Simulation summary

## SiO2(101) (α-cristobalite, single SiOH: 4.9 nm⁻²), C atom (in C4H8O; bonded to H, O and C, and to O of the surface) of reacted butanal (turned into C4H9O2 (with OH from the slab, on Si)), areal coverage of 0.61 per square nanometer
r2SCAN ΔSCF on r2SCAN+rVV10 geometries results
remark: its lab check passed, but had no case like this; other products may be lower
EB(C 1s) (adsorbate-free surface E_vac = 0, calibrated to one experimental line): 293.62 eV